First-principles data

- Al<sub>3</sub>V<sub>4</sub> (#139): DFT-LDA N(E) within ~0.2 eV of E<sub>F</sub> 0.641 states/eV per atom
- Hg2SeTe (R3m), neutral Te-on-Se antisite (site 2 of 2), 32-atom cell: TM calculated occupied-unoccupied gap 0.000 eV
- Sn<sub>2</sub>SrAs<sub>2</sub> (#166), (11-20)-oriented surface, d<sub>slab</sub> = 4.2 Å: HSE06 hybrid DFT CBM depth below vacuum 3.5 eV
- hcp nickel (#194), iridium substitutional (IrNi), x_Ir = 6.25%: HSE06 hybrid DFT (remark: doubtful: the cell isn't fully relaxed) N(E) within ~0.4 eV of E<sub>F</sub> 0.287 states/eV per atom, spin polarization near the Fermi level -23.28 %, net spin magnetic moment per cell 14.53 Bohr magnetons, largest on-site spin moment 1.181 Bohr magnetons
- NbW2Mo5 (I4/mmm), neutral Mo-on-Nb antisite, 32-atom cell, from the pure elements: r2SCAN meta-GGA defect formation energy 0.4 eV
- Bi<sub>2</sub>UO<sub>6</sub> (#164), (11-20)-oriented surface, d<sub>slab</sub> = 7.7 Å: DFT (PBEsol) VBM depth below vacuum 5.4 eV
- Sr8RhAu2 (C2/m), (010) surface, 9.6 Å film: r2SCAN meta-GGA surface energy σ 0.4 J/m^2
- Cd<sub>3</sub>ZnRhY (#160): PET-OMat-S (machine-learned potential) formation energy from the elements -0.2 eV/atom
- Ca2AgIn, (100) film, about 10 Å thick ({110} on the underlying cubic axes), with La for the outermost Ca: DFT (PBEsol) (remark: doubtful) N(E) within ~0.2 eV of E<sub>F</sub> 0.761 states/eV per atom
- A15 niobium stannide, copper substituting for niobium (CuNb), 1-in-24 replacement: vdW-DF (remark: doubtful: it includes the strain energy of another functional's geometry) substitution energy E<sub>sub</sub> 0.5 eV
- KNaLi4Ag2I8 (Cm): DFT (PBEsol) orientationally averaged electronic relative permittivity ε<sub>r</sub>,∞ 3.467, directionally averaged long-wavelength refractive index 1.862
- GaNi<sub>2</sub>Sc<sub>3</sub> (#123), (110)-oriented surface, d<sub>slab</sub> = 11.2 Å: DFT-LDA vacuum work function 3.8 eV
- A15 IrV<sub>3</sub>, lithium substituting for iridium (Li<sub>Ir</sub>), 1-in-8 replacement: r2SCAN+SOC N(E) within ~0.4 eV of E<sub>F</sub> 0.785 states/eV per atom
- Pb<sub>2</sub>SrO<sub>2</sub>Br<sub>2</sub> (#2): B1WC calculated electronic band gap 3.4 eV
- Rh<sub>3</sub>Nb<sub>13</sub> (#38), palladium substituting for rhodium (PdRh) (next to 11 Nb and 3 Rh), 1-in-6 replacement: r2SCAN meta-GGA N(E) within ~0.4 eV of E<sub>F</sub> 0.817 states/eV per atom
- α-SrGeP<sub>2</sub>O<sub>8</sub>, silicon substituting for phosphorus (SiP), 1-in-8 replacement: DD-RSH-CAM (remark: doubtful) calculated maximum bandgap in the neighbourhood of the Fermi energy 5.617 eV
- VMo<sub>3</sub>Se<sub>7</sub>Te (#156), antimony substituting for selenium (Sb<sub>Se</sub>) (site 7 of 7), x_Sb = 14.3%: rVV10 N(E) within ~0.4 eV of E<sub>F</sub> 0.420 states/eV per atom, spin polarization near the Fermi level -10.73 %, net spin magnetic moment per cell 0.721 Bohr magnetons, largest on-site spin moment 0.889 Bohr magnetons
- Pd3S2 (R32), (0001) surface, 10.3 Å film: TASK vacuum work function 5.4 eV
- Zr2TaC2N (P3m1), (11-20) surface, 4.8 Å film: SevenNet-0 (machine-learned potential) surface energy σ 2.6 J/m^2
- Ag3CuAl2 (P4mm), (110) surface, 4.3 Å film: HSE06 hybrid DFT (remark: doubtful: it includes the strain energy of another functional's geometry) surface energy σ 1.0 J/m^2
- Li3Al2GaO6 (C2/m): DFT (PBEsol) longitudinal wave speed c<sub>L</sub> in a polycrystal 8.274 km s⁻¹, aggregate shear-wave velocity V<sub>S</sub> 4.940 km s⁻¹, Debye temperature Θ<sub>D</sub> from the average sound velocity 803.2 K
- Hf3GaN2 (P63/mmc), neutral C interstitial, 48-atom cell, from the pure elements: DFT-LDA (remark: doubtful: it includes the strain energy of another functional's geometry) defect formation energy 1.8 eV
- SnZnBa<sub>2</sub> (#11), germanium substituting for tin (GeSn), 1-in-8 replacement: HSE06 hybrid DFT (remark: doubtful: it includes the strain energy of another functional's geometry) substitution energy E<sub>sub</sub> 0.4 eV
- Ta6Zn7 (R-3m), Al substituting for Zn (6-fold site), 14.3% Al: HSE12s N(E) within ~0.4 eV of E<sub>F</sub> 0.351 states/eV per atom